When the band of the torsion of OH bonded to Hf (mixed with the bend of OH bonded to Hf; the higher in wavenumber of 2 such; one mode per cell) at the reacting site after the step O-H* + HfI4 → O-HfI3* + HI on hydroxylated monoclinic HfO2(-111), with 2.3 terminal OH and 2.3 bridging OH per nm² (1.3 nm² cell) is calculated with rev-vdW-DF2 (remark: not checked against measurements; the product may have lower forms), the infrared band strength per cell for out-of-plane polarisation is 22 km/mol. When the band of the Ge-H stretch of GeH bonded to three Ge (4 modes per cell) on Ge(100)-(2×1), with one OH and one H on each dimer, and every OH on the same side of the row (1.3 nm² cell) is calculated with rev-vdW-DF2 (remark: not checked against measurements), the infrared band strength per cell for out-of-plane polarisation is 79 km/mol. We ran DFT (PBEsol) on the band of the O-H stretch of hydrogen-bonded OH bonded to two Al (the higher in wavenumber of 2 such; 2 modes per cell) at the reacting site after the step O-H* + O-MoF5* → (O)2MoF4* + HF (earlier: MoF6 binds at O-H and loses F as HF) on hydroxylated α-Al₂O₃(0001) slab bearing 15.3 bridging OH per square nanometer of surface (1.4 nm² cell) (remark: not checked against measurements; the product may have lower forms; rough, from few k-points) and found that its in-plane infrared intensity Ix + Iy per cell is 950 km/mol. When the band of the umbrella of CH3 bonded to Si (3 modes per cell) at the reacting site after the step N-H* + SiMe3(NMe2) → N-SiMe3* + HNMe2 on Si(100)-2×1 saturated with one NH₂ and one H per dimer (NH₂ groups aligned on one side of the row) (1.2 nm² cell) is calculated with rev-vdW-DF2 (remark: not checked against measurements; the product may have lower forms), the infrared band strength per cell for out-of-plane polarisation is 20 km/mol. When the band of the bend of OH bonded to Hf and Si (mixed with the bend of OH bonded to Si; motion of the slab's own bonds; the higher in wavenumber of 2 such; 2 modes per cell) at the reacting site before the step Hf-O-H* + ZrCl4 → Hf-O-ZrCl3* + HCl (earlier: HfCl4 binds at O-H and loses Cl as HCl, then H2O replaces the grafted group's Cl with OH, releasing HCl (three times)) on SiO₂(101) (α-cristobalite, 4.9 single silanols/nm²) (1.6 nm² cell) is calculated with DFT (PBEsol) (remark: not checked against measurements), the infrared band strength per cell for out-of-plane polarisation is 270 km/mol. When the band of the bend of NH bonded to two Si (the highest in wavenumber of 4 such; one mode per cell) at the reacting site before the step N-HfCl3* + NH3 → N-HfCl2(NH2)* + HCl (earlier: HfCl4 binds at N-H and loses Cl as HCl) on β-Si₃N₄(0001) (NH₂: 6.0 nm⁻², NH: 6.0 nm⁻²) (1.5 nm² cell) is calculated with rev-vdW-DF2 (remark: not checked against measurements), the infrared band strength per cell for out-of-plane polarisation is 7.0 km/mol. When the band of the O-H stretch of OH bonded to Ga (one mode per cell) at the reacting site after the step H2O(g) → OH* + H* (at two bonded surface atoms (bare Ga and bare N)) on clean GaN(10-10) (1.3 nm² cell) is calculated with DFT (PBEsol) (remark: not checked against measurements; the product may have lower forms; rough, from few k-points), the in-plane infrared intensity Ix + Iy per cell is 160 km/mol. When the band of the Mo-Cl stretch of Cl bonded to Mo (mixed with the Ru-O stretch of O bonded to Mo and Ru; one mode per cell) at the reacting site after the step MoO2Cl2 → MoO2Cl* + Cl* on clean Ru(0001) (1.0 nm² cell) is calculated with rev-vdW-DF2 (remark: not checked against measurements; the product may have lower forms), the infrared band strength per cell for out-of-plane polarisation is 11 km/mol. When the band of the rock of CH3 bonded to Si (the 3rd highest in wavenumber of 3 such; one mode per cell) at the reacting site after the step Si-H* + SiMe3(NMe2) → Si-SiMe3* + HNMe2 on 4H-SiC(0001), with one H on each top Si atom (1.0 nm² cell) is calculated with rev-vdW-DF2 (remark: not checked against measurements; the product may have lower forms), the infrared band strength per cell for out-of-plane polarisation is 0.1 km/mol. When the band of the Si-O stretch of OH bonded to Si (mixed with the motion of the slab's own bonds; the higher in wavenumber of 2 such; 3 modes per cell) on a-Si₂N₂O with 1.7 NH₂, 3.4 OH and 3.4 NH surface sites per nm² (1.2 nm² cell) is calculated with r²SCAN+rVV10 (remark: not checked against measurements; one small patch, and a learned potential made the glass), the infrared band strength per cell for out-of-plane polarisation is 170 km/mol. When the band of the C-H stretch of CH bonded to three C (3 modes per cell) at the reacting site after the step C-H* + SiMe3(NMe2) → C-SiMe3* + HNMe2 on diamond(111), with one H on each top C atom (0.9 nm² cell) is calculated with DFT (PBEsol) (remark: not checked against measurements; the product may have lower forms; rough, from few k-points), the in-plane infrared intensity Ix + Iy per cell is 44 km/mol. We ran DFT (PBEsol) on the band of the rock of CH3 bonded to C (mixed with the rock of CH3 bonded to N; the highest in wavenumber of 3 such; 3 modes per cell) at the reacting site after the step N-H* + Hf(NEtMe)4 → N-Hf(NEtMe)3* + HNEtMe on (101̄0) surface of AlN with one NH₂ group bonded to each outermost aluminum and one hydrogen atom to each outermost nitrogen (0.9 nm² cell) (remark: not checked against measurements; the product may have lower forms) and found that its infrared band strength per cell for out-of-plane polarisation is 3.7 km/mol. We ran rev-vdW-DF2 on the band of the bend of OH bonded to Zr (3 modes per cell) on OH-covered monoclinic ZrO₂(1̄11) (2.3 terminal OH nm⁻², 2.3 bridging OH nm⁻², 2.3 H₂O nm⁻²) (1.3 nm² cell) (remark: not checked against measurements) and found that its infrared band strength per cell for out-of-plane polarisation is 40 km/mol.